According to r2SCAN+rVV10 with HSE06 band edges, Ta on W's site in 3R-WSe2 [R3m] (in the growth that favours it most) has a formation energy with Fermi level at valence band top (charge 0) of 0.17 eV and a formation energy with Fermi level at valence band top (charge -1) of 0.27 eV.